Simulation summary

With MACE-MPA-0 (machine-learned potential), we obtain for MgScAuCu (space group F-43m) a lowest optical phonon at the zone centre (negative if imaginary) of 76.34 cm⁻¹.
With GGA-PBEsol, we obtain for α-quartz GeO2 (space group P3121) (+0.8% uniaxial strain along [1-100]) a static dielectric constant of 6.4. As measured, unstrained GeO2 (phase not stated) has a static permittivity of 7.44 (in the basal plane, 298 K, infrared).
With r²SCAN, we obtain for ordered LaIn₀.₅Al₀.₅ (space group P4/mmm) a density of states within about 0.2 eV of the Fermi level of 0.437 states/eV per atom and a mean Fermi velocity of 3.969 10⁵ m/s.
Calculations on TaH (space group Cccm) with DFT-LDA yield a volume of 9.8 Å³ per atom.
With GGA-PBEsol, we obtain for MgRh₂PtB (space group P4/mmm) a formation energy of -0.46 eV per atom.
With HSE06+D3, we obtain for F (space group I4/m) (remark: doubtful: two programs disagree under rVV10) a lattice constant a of 9.488 Å, a lattice constant c of 3.119 Å and a mean distance to the nearest neighbour of 1.390 Å.
With r²SCAN, we obtain for Fe₃Si (space group Fm-3m) (-3.6% uniaxial strain along [110], other dimensions held) a mean distance to the nearest neighbour of 2.375 Å, a shortest distance from Fe to its first shell of neighbours of 2.373 Å and a longest distance from Fe to its first shell of neighbours of 2.441 Å.
With PET-OMAD-S+D3(BJ) (machine-learned potential), we obtain for CsKSe (space group P4/nmm) a shear modulus (Hill average) of 8.99 GPa, a Young's modulus (Hill average) of 23.19 GPa, an elastic constant C11 of 29.51 GPa, an elastic constant C12 of 10.93 GPa, an elastic constant C13 of 12.33 GPa and an elastic constant C33 of 36.87 GPa.
With GGA-PBEsol, we obtain for RhPb₂ (space group Fm-3m) (remark: without LO-TO splitting) a highest zone-center phonon of 129 cm⁻¹.
With DFT-LDA, we obtain for Ga₃TeSe₂ (space group Cm) a hole mass (harmonic mean over directions) of 0.196 m_e.
With PET-OMAD-S (machine-learned potential), we obtain for BaMg₄O₅ (space group C2/m) a bulk modulus of 98 GPa.
With GGA-PBEsol, we obtain for CuCNS (space group P6₃mc) a lowest optical phonon at the zone centre (negative if imaginary) of 28.73 cm⁻¹ and a lattice thermal conductivity along the c axis at 300 K of 5.255 W/(m K).
Calculations on Cd₂MnS₃ (space group P6₃mc) with SOGGA (remark: not the ground state) yield a largest spin moment on one atom of 4.285 μB.
With GGA-PBEsol, we obtain for LaNaOTe (space group P4/nmm) a volume of 23.2 Å³ per atom.
With r²SCAN, we obtain for TlScF₆ (space group R-3) (+3.6% uniaxial strain along [0001], other dimensions held) a calculated smallest direct gap of 4.771 eV.
With HSE, we obtain for Cd₅SSe₃Te (space group I4mm) a density of states within about 0.2 eV of the Fermi level of 0.053 states/eV per atom.
Calculations on HgCd4STe4 (space group R3m) (+1.6% biaxial strain in the (0001) plane) with Stillinger-Weber (force field) (remark: without LO-TO splitting) yield a highest zone-center phonon of 322 cm⁻¹.
With Tersoff (force field), we obtain for Ge7Si3 (space group R3m) a shear modulus (Hill average) of 56.82 GPa, a Young's modulus (Hill average) of 138.4 GPa, an elastic constant C11 of 165.2 GPa, an elastic constant C12 of 44.44 GPa, an elastic constant C13 of 36.29 GPa and an elastic constant C33 of 172.5 GPa.
With r²SCAN, we obtain for Sc₂AsTe (space group P6₃/mmc) a resistivity from phonons at 300 K (in the basal plane) of 18.25 μΩ cm, a resistivity from phonons at 300 K (along c) of 174.4 μΩ cm, an electron-phonon coupling constant λ of 0.209 and an electrons' mean free path at 300 K of 7.631 nm.
With HSE, we obtain for ordered AlAs₀.₂Sb₀.₈ (space group R3m) a calculated band gap of 1.10 eV.
Calculations on Cs3NaS (space group Pm-3m) with GGA-PBEsol (remark: doubtful: the gap is so narrow that the bands may be inverted) yield a hole mass (harmonic mean over directions) of 0.893 m_e.
Calculations on Sr₂GeO₄ (space group P2₁/m) (at 4 GPa) with evGW0@r2SCAN yield a calculated band gap of 6.48 eV.
Calculations on L10 TaIr (+1% uniaxial strain along [100]) with GGA-PBEsol yield a density of states within about 0.2 eV of the Fermi level of 0.727 states/eV per atom, a mean Fermi velocity of 6.409 10⁵ m/s, an energy relative to the unstrained cell of 1.830 meV/atom and a uniaxial stress, positive in tension of 3.655 GPa.
Calculations on ZnGa₂S₂Te₂ (space group P1) with r²SCAN yield a calculated band gap of 1.86 eV.